1. monoclinic GeSi2 (space group Cm, monoclinic), uniaxial strain ∥ [010]: -2%: Tersoff (force field) volume 20.6 Å³ per atom
2. trigonal Ga3PAs2 (space group P3m1, trigonal), +0.75% biaxial strain parallel to (0001): GFN1-xTB (tight binding) volume 23.7 Å³ per atom
3. monoclinic SnGe4SiN8 (space group Pm, monoclinic), uniaxial strain ∥ [100]: -1.6%: HSE06@PBE calculated band gap 3.34 eV
4. tetragonal Rh-Ni-Al compound Rh2Ni3Al10 (space group P4/mmm, tetragonal), +4.5% biaxial strain parallel to (001): DFT (PBE) density of states within about 0.4 eV of the Fermi level 0.419 states/eV per atom, energy relative to the unstrained cell 40.93 meV/atom, mean in-plane stress, positive in tension 8.620 GPa